First-principles data

- rhombohedral Pt₂Se₃ (R3̄m, No. 166): LDA electronic density of states near the Fermi level (within about 0.2 eV) 0.511 states/eV per atom
- tetragonal Ga₅Co₄Rh (P4/mmm, No. 123), uniaxially strained by +0.5% along [001]: BEEF-vdW electronic density of states near the Fermi level (within about 0.2 eV) 0.505 states/eV per atom, spin polarization near the Fermi level 32.39 %, largest local magnetic moment (spin contribution) 0.278 μ_B
- hexagonal ScP (P6₃/mmc, No. 194): HSE06 electronic density of states near the Fermi level (within about 0.2 eV) 0.085 states/eV per atom
- CrRu3 (Pm-3m), +2.4% uniaxial strain along [001], other dimensions held: vdW-DF-cx electronic density of states near the Fermi level (within about 0.2 eV) 1.108 states/eV per atom, mean Fermi velocity ⟨v_F⟩ 4.250 10⁵ m/s, elastic strain energy 11.51 meV per atom, uniaxial normal stress (compression negative) 10.60 GPa
- tetragonal PdRhP (P4/nmm, No. 129), same cell size and shape as RhPdAs: r2SCAN+rVV10 electronic density of states near the Fermi level (within about 0.2 eV) 0.181 states/eV per atom
- tetragonal AuTa₄ (I4/m, No. 87): MGGAC electronic density of states near the Fermi level (within about 0.2 eV) 0.826 states/eV per atom
- tetragonal AlCuPd₂ (P4/mmm, No. 123): rMS-RPBEl electronic density of states near the Fermi level (within about 0.2 eV) 0.178 states/eV per atom, mean Fermi velocity ⟨v_F⟩ 7.085 10⁵ m/s
- trigonal CSc₂ (P3̄m1, No. 164): PBEsol electronic density of states near the Fermi level (within about 0.2 eV) 0.909 states/eV per atom, mean Fermi velocity ⟨v_F⟩ 2.156 10⁵ m/s
- tetragonal In₂Zr₆N (P4/mmm, No. 123), same cell size and shape as Ti₆In₂N: PBEsol electronic density of states near the Fermi level (within about 0.2 eV) 0.808 states/eV per atom
- Sr2PtZn (R3m): HSE06 electronic density of states near the Fermi level (within about 0.2 eV) 0.455 states/eV per atom
- trigonal Rh₃Mn₂Sb (P3̄m1, No. 164), ε_biax = +3% in the (0001) plane, all other strains zero: r²SCAN electronic density of states near the Fermi level (within about 0.2 eV) 0.306 states/eV per atom, spin polarization near the Fermi level 75.36 %, largest local magnetic moment (spin contribution) 4.086 μ_B, elastic strain energy 33.25 meV per atom, mean in-plane stress σ_∥ (positive = tensile) 10.93 GPa
- orthorhombic Ga₂CoHf (Cmcm, No. 63): vdW-DF electronic density of states near the Fermi level (within about 0.2 eV) 0.452 states/eV per atom
- 1T-SiTe2 (P-3m1): r2SCAN+D3(BJ) electronic density of states near the Fermi level (within about 0.2 eV) 0.397 states/eV per atom, mean Fermi velocity ⟨v_F⟩ 5.154 10⁵ m/s
- Ta2NbRu3 (P4/mmm): r²SCAN electronic density of states near the Fermi level (within about 0.2 eV) 0.628 states/eV per atom
- tetragonal Al₄GaFe₅ (P4/mmm, No. 123): PBEsol electronic density of states near the Fermi level (within about 0.2 eV) 1.085 states/eV per atom, spin polarization near the Fermi level -72.42 %, largest local magnetic moment (spin contribution) 0.802 μ_B, E_MAE (easy axis > 0) 0.000 meV per atom, MCA energy density (+ easy axis, − easy plane) 0.003 MJ/m³, μ_orb of the most magnetic element 0.042 μ_B
- hexagonal Pt₃TiSiGe (P6̄m2, No. 187): optB88-vdW (remark: doubtful: the smearing may have much effect on the result) electronic density of states near the Fermi level (within about 0.2 eV) 0.682 states/eV per atom, largest local magnetic moment (spin contribution) 0.000 μ_B
- tetragonal NbTi₂CrN₄ (I4̄m2, No. 119): PBEsol electronic density of states near the Fermi level (within about 0.2 eV) 0.500 states/eV per atom, spin polarization near the Fermi level 15.40 %, largest local magnetic moment (spin contribution) 2.273 μ_B
- cubic InBa₃O (Pm3̄m, No. 221): LDA electronic density of states near the Fermi level (within about 0.2 eV) 0.911 states/eV per atom
- Y2Ni3ZnGe4 (P-4m2), at 16 GPa: LDA electronic density of states near the Fermi level (within about 0.2 eV) 0.324 states/eV per atom
- tetragonal Ni₆CoSb (P4/mmm, No. 123): PBEsol electronic density of states near the Fermi level (within about 0.2 eV) 1.282 states/eV per atom, spin polarization near the Fermi level -71.15 %, largest local magnetic moment (spin contribution) 1.828 μ_B
- trigonal Cu₅In₄Co (P3m1, No. 156), same cell size and shape as CoAg₄Cu₅: PBEsol electronic density of states near the Fermi level (within about 0.2 eV) 0.515 states/eV per atom, largest local magnetic moment (spin contribution) 1.182 μ_B
- SrCd4Mg (P4/mmm): PBEsol+SOC electronic density of states near the Fermi level (within about 0.2 eV) 0.388 states/eV per atom
- rhombohedral IrFe₃Sc₂ (R3̄m, No. 166), moments aligned in the same direction: PBEsol electronic density of states near the Fermi level (within about 0.2 eV) 0.965 states/eV per atom, spin polarization near the Fermi level -3.72 %, largest local magnetic moment (spin contribution) 1.709 μ_B
- tetragonal GaCr₄ (I4/m, No. 87): HSEsol+SOC electronic density of states near the Fermi level (within about 0.2 eV) 0.460 states/eV per atom